LAK on r²SCAN geometries run on a-Ga-Zn-O (cation ratio Ga:Zn = 1:5), Zn atom (bonded to 4 O; to 5 O without the defect; 1.86 Å from the defect) at an O vacancy (charge 0; the missing O was bonded to 4 Zn; nearest metals Zn at 1.6 Å, Zn at 1.7 Å, Zn at 1.9 Å, Zn at 2.4 Å and Zn at 3.1 Å) (remark: such values missed their lab check; a learned potential made the glass) finished: C_Q(⁶⁷Zn) = -19.1 MHz
DFT (r2SCAN) run on a-Ga-Zn-O (cation ratio Ga:Zn = 2:1), Zn atom (bonded to 4 O at 1.94 to 2.10 Å), no defects, quench #5 (remark: such values missed their lab check; a learned potential made the glass) finished: C_Q(⁶⁷Zn) = 34.1 MHz, EFG asymmetry parameter η = 0.46
HSE06 on r²SCAN geometries run on amorphous Ga-Zn oxide (Ga:Zn = 1:1), Zn atom (bonded to 4 O; 3.16 Å from the defect) at interstitial H (charge -1; as a hydroxyl; nearest metals Zn at 2.5 Å, Zn at 2.6 Å, Zn at 3.0 Å, Ga at 3.0 Å and Zn at 3.2 Å) (remark: such values missed their lab check; a learned potential made the glass; metals trap two of the electrons) finished: C_Q(⁶⁷Zn) = 25.3 MHz
HSE06 on r²SCAN geometries run on amorphous In-Zn oxide (In:Zn = 1:3), Zn atom (bonded to 5 O; 2.46 Å from the defect) at interstitial H (charge -1; as a hydroxyl; nearest metals Zn at 2.3 Å, Zn at 2.4 Å, Zn at 2.5 Å, Zn at 2.5 Å and Zn at 2.5 Å) (remark: such values missed their lab check; a learned potential made the glass; it may ionize in a larger cell; metals trap two of the electrons, and in HSE06 such forms are almost never as stable as charge +1) finished: C_Q(⁶⁷Zn) = 13.1 MHz
LAK on r²SCAN geometries run on amorphous 1:3:6 indium-gallium-zinc oxide, Zn atom (bonded to 4 O; to 5 O without the defect; 3.09 Å from the defect) at an O vacancy (charge +2; the missing O was bonded to 1 In and 3 Zn; nearest metals Zn at 2.0 Å, Zn at 2.0 Å, In at 2.4 Å, Zn at 2.5 Å and Zn at 2.9 Å) (remark: such values missed their lab check; a learned potential made the glass) finished: C_Q(⁶⁷Zn) = 31.0 MHz
HSE06 on r²SCAN geometries run on a-Ga-Zn-O (cation ratio Ga:Zn = 1:2), Zn atom (bonded to 4 O; 3.20 Å from the defect) at an O vacancy holding one H (charge +1; as H on metal; the missing O was bonded to 2 Ga and 1 Zn; nearest metals Ga at 2.1 Å, Zn at 2.3 Å, Ga at 2.4 Å, Ga at 3.0 Å and Zn at 3.2 Å) (remark: such values missed their lab check; a learned potential made the glass; includes a lasting rearrangement of the glass) finished: C_Q(⁶⁷Zn) = -11.8 MHz